1. ordered Mg0.5Zn0.5Se (No. 115), phosphorus incorporated on the zinc sublattice, alloy with ordered site occupancies: r²SCAN+rVV10 with HSE06 band edges (remark: a charge may not be stable; the host's gap may be too narrow) (2+/+) double donor level above the valence band 0.51 eV, (2+/+) double donor level below the conduction band 2.43 eV, (−/2−) double acceptor level above the valence band 2.66 eV, (−/2−) double acceptor level below the conduction band 0.28 eV
2. ordered Ga0.25Al0.75P (No. 215), rhodium incorporated on the gallium sublattice, alloy with ordered site occupancies: HSE06 (remark: less sure for a partly filled d or f shell) (+/0) donor level above the valence band 0.76 eV, (+/0) donor level below the conduction band 1.55 eV, (0/−) acceptor level above the valence band 1.18 eV, (0/−) acceptor level below the conduction band 1.13 eV
3. 4H-silicon carbide, pair made of boron incorporated on the carbon sublattice and magnesium incorporated on the silicon sublattice, on the hexagonal site of Si and the quasi-cubic site of C, magnetic moment 2 μB at charge +1 and 1 μB at charge 0, metastable configuration at charge +1: r²SCAN (remark: one charge is never the lowest (negative U); this method missed its lab check) (+/0) donor level above the valence band 0.03 eV, (+/0) donor level below the conduction band 2.58 eV
4. Zn4SeS3 (P-43m), interstitial Cr, an ordered alloy: r²SCAN with HSE06 band edges (remark: a lower state may be missing; less sure for a partly filled d or f shell; a charge may not be stable; an unsure finite-size correction; the host's gap may be too narrow) (3+/2+) triple donor level above the valence band 0.13 eV, (3+/2+) triple donor level below the conduction band 2.90 eV
5. luzonite-type Ga0.75Al0.25As, lead incorporated on the gallium sublattice, alloy with ordered site occupancies: r²SCAN with HSE06 band edges (remark: spin-orbit coupling matters here, and is left out; a charge may not be stable; this method missed its lab check) (0/−) acceptor level above the valence band 1.65 eV, (0/−) acceptor level below the conduction band 0.02 eV
6. magnesium oxide (MgO) (No. 225), rhodium incorporated on the magnesium sublattice, minimum-energy configuration at every charge state: DD-r²SCAN (remark: not checked against measurements) (+/0) donor level above the valence band 4.68 eV, pressure derivative of the (+1/0) level position above the valence-band maximum 20 meV/GPa, shift per unit pressure of the (+1/0) trap depth measured from the conduction band edge, EC − ET 45 meV/GPa
7. Al8SbAs7 (F-43m), interstitial H, an ordered alloy: HSE06 (remark: a lower state may be missing) (+/−) transition level above the valence band 0.67 eV, (+/−) transition level below the conduction band 0.99 eV
8. ordered Mg0.25Zn0.75Se (No. 215), fluorine interstitial, alloy with ordered site occupancies: r²SCAN with HSE06 band edges (remark: a lower state may be missing; the host's gap may be too narrow) (+/−) transition level above the valence band 0.52 eV, (+/−) transition level below the conduction band 2.12 eV
9. zinc-blende gallium phosphide, gallium on the phosphorus site, total magnetic moment 3 μB for q = +1 and 2 μB for q = 0: r²SCAN (remark: the spin is unsure; this method missed its lab check) (+/0) donor level above the valence band 0.19 eV, (+/0) donor level below the conduction band 1.66 eV
10. ferroelectric LiNbO3 (R3c), Cd on Nb's site: DD-RSH-CAM (remark: an unsure finite-size correction; a charge may not be stable) (3−/5−) transition level above the valence band 5.65 eV, (3−/5−) transition level below the conduction band 0.54 eV
11. cobalt interstitial in hydrogenated SiCN glass, 21 at.% hydrogen, mean over the most stable site of each cell: r²SCAN (remark: not checked against measurements; the glass is a bond-switching model; the guest binds to a flaw of the glass in some cells) (2+/+) double donor level above the valence band 0.06 eV, (+/0) donor level above the valence band 1.50 eV, (0/−) acceptor level above the valence band 1.76 eV
12. sinoite (disilicon dinitride oxide), phosphorus incorporated on the silicon sublattice, total magnetic moment 0 μB for q = -1 and 1 μB for q = -2: HSE06 (remark: it has rearranged away from the named sites; one charge is never the lowest (negative U)) (−/2−) double acceptor level above the valence band 6.34 eV, (−/2−) double acceptor level below the conduction band 0.25 eV
13. cubic indium oxide, zinc incorporated on the indium sublattice, In site with O coordination number 6 and average bond distance 2.19 Å, supercell moment 2 μB for charge +1, 1 μB for charge 0: DD-r²SCAN (remark: the same atoms are lower as another defect) (+/0) donor level above the valence band 1.06 eV, (+/0) donor level below the conduction band 2.45 eV
14. monoclinic ZrO2 (P21/c), interstitial B: DD-RSH-CAM (remark: a lower state may be missing; this method missed its lab check) (+/3−) transition level above the valence band 5.48 eV, (+/3−) transition level below the conduction band 0.85 eV
15. wurtzite aluminum nitride (No. 186), pair made of beryllium incorporated on the aluminum sublattice and a nitrogen vacancy, total magnetic moment 0 μB for q = +2 and 1 μB for q = +1: HISS (remark: this method missed its lab check) (2+/+) double donor level above the valence band 2.10 eV, (2+/+) double donor level below the conduction band 4.52 eV
16. hexagonal germanium dioxide, magnesium incorporated on the germanium sublattice, total spin moment of 4 μB in the +2 charge state and 3 μB in the +1 charge state, with a metastable structure in the +1 charge state: r²SCAN (remark: it has rearranged away from the named sites; the same atoms are lower as another defect; the spin is unsure; one charge would lose its carrier to a band; this method missed its lab check) (2+/+) double donor level above the valence band -0.31 eV, (2+/+) double donor level below the conduction band 4.53 eV